We ran DFT-PBEsol on the band of the Si-O stretch of O bonded to Hf and Si (one mode per cell) at the reacting site after the step Hf-O-H* + Ti(OMe)4 → Hf-O-Ti(OMe)3* + MeOH (earlier: HfCl4 binds at O-H and loses Cl as HCl, then H2O replaces the grafted group's Cl with OH, releasing HCl (three times)) on α-cristobalite SiO2(101) with a single-silanol density of 4.9 nm⁻² (cell area 1.6 nm²) (remark: not checked against measurements; the product may have lower forms; rough, from few k-points) and found that its integrated IR absorption intensity per cell, summed over both in-plane polarisations is 230 km/mol.